Calculated properties

Formula, Symmetry, System, Theory, Remark, Result
Al2As3Ga2Sb, No. 8, "Te dopant on a Sb site (site 2 of 2), site fraction 1/6", HSE, -, calculated gap between filled and empty levels 0.000 eV
AuNi4Ti, No. 216, -, LDA, -, density of states within about 0.4 eV of the Fermi level 0.782 states/eV per atom
Mg2O4Si, No. 164, "Mn dopant on a Mg site (site 1 of 2), site fraction 1/12", GGA-PBEsol, -, substitution energy 3.19 eV
InSiTe3, No. 162, "Fe dopant on an In site, site fraction 1/6", HSE, doubtful: it includes the strain energy of another functional's geometry, substitution energy 0.79 eV
CdMg2Te4Zn, No. 25, "neutral missing Te atom (next to 2 Cd and 2 Mg), 32-atom cell, μ_i = μ_i(pure element)", GGA-PBEsol, -, defect formation energy 2.63 eV
Ir3Co4Pt, P4mm, -, r²SCAN, -, lattice constant a 2.726 Å; lattice constant c 13.81 Å; density 16.30 g/cm³; mean distance to the nearest neighbour 2.533 Å; shortest distance between two atoms 2.403 Å
Cr2Se2ClI, Pmm2, -, revTPSS, doubtful: it includes the strain energy of another functional's geometry, energy of formation -0.68 eV/atom
Mo5NbW4, No. 123, -, LDA, -, calculated band gap 0.00 eV